Calculated properties

adsorbate-free Mo(110), O atom (bonded to C, and to 2 Mo of the surface) of intact adsorbed CO, coverage 0.89 per nm²
functional: RPBE ΔSCF on r²SCAN+rVV10 geometries
remark: not checked against measurements
O 1s core-electron binding energy shift (ΔCEBE) relative to O bound to C in an isolated CO molecule once the adsorbate-free substrate's work function is added: -6.45 eV

gaseous PtMe2(cod)⁻, doublet, anion of: (1,5-cyclooctadiene)dimethylplatinum
functional: ωB97X-D3(BJ)
remark: more diffuse functions might bind the anion more; the ion is at best metastable
shortest centre–ligand Pt–C bond distance: 2.100 Å
maximum centre-to-ligand Pt–C distance: 2.186 Å
∠C–Pt–C: 86 degrees
C-Pt-cod angle: 137 degrees

low-density amorphous InGaZnO<sub>4</sub> (5.53 g/cm³), In atom (with a share of the trapped electrons; neighbours O at 2.07, 2.19 and 2.23 Å; nearest metal In at 2.93 Å; 2.23 Å from the defect) at an O vacancy holding one H (charge -1; as H on metal; the missing O was bonded to 3 In and 1 Ga; nearest metals Ga at 2.0 Å, In at 2.2 Å, In at 2.3 Å, In at 2.7 Å and In at 3.0 Å)
functional: DFT-r2SCAN
remark: not checked against measurements; a learned potential made the glass; metals trap two of the electrons, and in HSE06 such forms are almost never as stable as charge +1; without the cell's charged background, about 0.2 eV higher per unit of positive charge; with the core hole its sign may differ
initial-state In 1s binding energy relative to the average for indium in the defect-free film: 0.50 eV
initial-state ΔBE(In 1s) vs. the same atom without the defect: 0.35 eV

Ag_2 cluster on Si(111):H with each top-layer Si atom bonded to one H, unreacted with the surface
functional: HSE06+D3(BJ)//r²SCAN+rVV10
remark: the same calculation in r2SCAN+rVV10 missed its lab check
energy of the heaped or upright form less the flat-lying form: -0.09 eV